Within HSE06, N on O's site near the interface of amorphous Al2O3 on amorphous In3GaZn2O8 (2.4 Å into the amorphous In3GaZn2O8 from interface 1, at a site bonded to 2 Ga + 1 Zn) (remark: one site in one model; a metastable level; the glass itself may hold the carrier; includes a wider rearrangement of the stack; not converged with the cell's size; this method missed its lab check) is found to have a +1/0 trap level above the valence band edge of amorphous In₃GaZn₂O₈ of 1.53 eV, a separation between the amorphous In₃GaZn₂O₈ conduction-band edge and the +1/0 trap level, E_C − E_t of 0.74 eV, a +1/0 trap level above the valence band edge of amorphous Al₂O₃ of 1.37 eV and a separation between the amorphous Al₂O₃ conduction-band edge and the +1/0 trap level, E_C − E_t of 4.07 eV.
Within r2SCAN, O-site C with added H close to the a-HfO₂/a-In₃GaZn₂O₈ interface (within non-crystalline In₃GaZn₂O₈, 0.5 Å from interface no. 1) (remark: one site in one model; a metastable level in HSE06; the glass itself may hold the carrier; the passivant doesn't stay bonded at the defect; includes a wider rearrangement of the stack; the same calculation in HSE06 missed its lab check) is found to have a +4/+3 trap level above the valence band edge of amorphous In₃GaZn₂O₈ of 0.72 eV.